DFT results

Calculations on Au2 Mn1 Pd2 [C2/m] with r²SCAN yield a volume of 16 Å³/atom.
Calculations on Na2 Pu1 Sn1 Te4 [P2/m] with r2SCAN+rVV10 yield a volume of 32 Å³/atom.
Calculations on In1 N1 Sc2 V1 [P4/mmm] with r²SCAN yield a volume of 16 Å³/atom.
Calculations on Ca3 O6 Sb1 [R-3] with r²SCAN yield a volume of 14 Å³/atom.
With r²SCAN, we obtain for Sr2Bi4Ti5O18 [P1] a volume of 13 Å³/atom.
Calculations on Al1 C6 Mn22 [Fm-3m] with r²SCAN yield a volume of 11 Å³/atom.
With r2SCAN+U+rVV10, we obtain for Cl3 Cr1 Rb1 [P-1] a volume of 26 Å³/atom.
With r2SCAN+rVV10, we obtain for Cs1 Ge1 S3 Y1 [P2_1/m] a volume of 29 Å³/atom.
Calculations on Ba2 In3 Pt2 Sn1 [Cm] with r²SCAN yield a volume of 27 Å³/atom.
With r2SCAN+rVV10, we obtain for Br6 K1 Pa1 Rb1 [P-31c] a volume of 41 Å³/atom.
Calculations on SrTmSi4N7 [P63mc] with r²SCAN yield a volume of 12 Å³/atom.
With r²SCAN, we obtain for Mg1 Mn1 O6 Tl2 [R3] a volume of 11 Å³/atom.
With r2SCAN+rVV10, we obtain for Ag1 Bi1 Ni1 Te3 [Pnma] a volume of 26 Å³/atom.
Calculations on Cs4HgSb2 [R-3m] with r2SCAN+rVV10 yield a volume of 53 Å³/atom.
With r²SCAN, we obtain for Mg1 Sn2 [R-3m] a volume of 28 Å³/atom.
Calculations on Cu6 Ge1 Zn8 [R-3] with r²SCAN yield a volume of 14 Å³/atom.